When Y6SbP2S3 (C2/m) is calculated with DFT-r2SCAN, the ρλ figure of merit along the worst transport axis is 32.1 ×10⁻¹⁶ Ω m².